Formula & Symmetry & Functional & Remark & Energy of formation [eV/atom] & expt. \\
\hline
MgCdZn$_{6}$S$_{8}$ & P$\bar{4}$2m & DFT (r2SCAN) & doubtful: it includes the strain energy of another functional's geometry & -1.03 & - \\
Rb$_{2}$VPAs & Immm & DFT-PBEsol & - & -0.11 & - \\
orthorhombic GeS & Pnma & DFT (r2SCAN) & doubtful: it includes the strain energy of another functional's geometry & -0.27 & formation enthalpy = -69 kJ/mol (298 K) \\
Bi2S2Se & P-3m1 & PET-OMat-S+D3(BJ) (machine-learned potential) & - & -0.04 & - \\
GaAl$_{2}$BAs$_{4}$ & Pmm2 & DFT-PBEsol & - & -0.16 & - \\
Co$_{2}$Si & P6$_{3}$/mmc & DFT (r2SCAN) & doubtful: it includes the strain energy of another functional's geometry & -0.22 & Co2Si (Co2Si type, orthorhombic, Pnma): formation enthalpy = -27.6 kcal/mol \\
AuInCo4Se8 & F-43m & DFT (r2SCAN) & doubtful: it includes the strain energy of another functional's geometry & -0.35 & - \\
VN & P6$_{3}$/mmc & DFT-PBEsol & - & -1.31 & VN (Fm-3m): formation enthalpy = -217.5 kJ/mol (298 K) \\
Ga$_{5}$As$_{3}$Sb$_{2}$ & R3m & DFT-PBE & - & -0.24 & - \\
HfN & P$\bar{6}$m2 & DFT (LDA) & doubtful: it includes the strain energy of another functional's geometry & -1.81 & HfN (B1, Fm-3m): formation enthalpy = -88.2 kcal/mol (298 K) \\
LuNbO$_{4}$ & P$\bar{4}$m2 & DFT-PBEsol & - & -3.02 & - \\
Mg2Cu3O5 & Imm2 & TPSS & doubtful: it includes the strain energy of another functional's geometry & -1.25 & - \\
NaLiNb$_{2}$Se$_{6}$ & R32 & DFT-PBE & - & -0.70 & - \\
Al$_{3}$PAs$_{2}$ & P6$_{3}$mc & revPBE & doubtful: it includes the strain energy of another functional's geometry & -0.52 & - \\
TeMoO$_{6}$ & P4mm & DFT-PBE & - & -1.27 & - \\
Ni5CuSe6 & R-3 & DFT (LDA) & - & -0.23 & - \\
BaFCl & P4/nmm & SevenNet-l3i5 (machine-learned potential) & - & -3.31 & - \\
Pt5InAs & P4/mmm & DFT (LDA) & doubtful: it includes the strain energy of another functional's geometry & -0.26 & - \\
Ge2SbS2I3 & Cmcm & DFT-PBEsol & doubtful: it includes the strain energy of another functional's geometry & -0.39 & - \\
SrCu$_{2}$TiSe$_{4}$ & Ama2 & r2SCAN+rVV10 & doubtful: it includes the strain energy of another functional's geometry & -1.09 & - \\
VTaO4 & Cmc21 & DFT (r2SCAN) & doubtful: it includes the strain energy of another functional's geometry & -2.78 & - \\
CoNi$_{3}$Ag$_{2}$Sn$_{2}$ & Pm & DFT-PBE & - & 0.05 & - \\
CoNi$_{3}$ & P6$_{3}$/mmc & SCAN & doubtful: it includes the strain energy of another functional's geometry & 0.02 & - \\
Hg$_{5}$S$_{4}$Se & Imm2 & TPSS & doubtful: it includes the strain energy of another functional's geometry & -0.11 & - \\